First-principles data

Compound & System & Functional & Remark & Result \\
\hline
α-cristobalite SiO2(101) surface with 4.9 single silanol groups per nm² & band of the O-H stretch of hydrogen-bonded OH bonded to Si (the lower in wavenumber of 2 such; one mode per cell) at the reacting site after the step O-H* + SiMe3(OEt) → O-SiMe2(OEt)* + CH4, 1.6 nm² surface cell & r2SCAN+rVV10 & not checked against measurements; the product may have lower forms & IR intensity per cell with the field normal to the surface 180 km/mol \\
β-Si3N4(0001) surface terminated with 6.0 NH2 and 6.0 NH per nm² & band of the rock of CH2 bonded to two C (mixed with the rock of CH3 bonded to C; one mode per cell) at the reacting site after the step N-H* + Ru(EtCp)(dmpd) → N-Ru(EtCp)* + Hdmpd (dmpd = 2,4-dimethylpentadienyl), 1.5 nm² surface cell & PBEsol & not checked against measurements; the product may have lower forms; rough, from few k-points & in-plane IR intensity per cell (x + y) 9.0 km/mol \\
bare Si(001) slab with the (2×1) reconstruction & band of the symmetric Si-Cl stretch of Cl bonded to Si (mixed with the Ge-Si stretch of Si bonded to three Cl and Ge; the higher in wavenumber of 2 such; one mode per cell) at the reacting site after the step SiHCl3(g) → SiCl3* + H* (at the two atoms of one dimer (bare Si and bare Ge)), 2.4 nm² surface cell & PBEsol & not checked against measurements; the product may have lower forms; rough, from few k-points & in-plane IR intensity per cell (x + y) 190 km/mol \\